Task: estimate the optB86b-vdW result for a sheet of cadmium dibromide in R3̄m (4 layers).
Answer: calculated direct gap E_g,dir 2.882 eV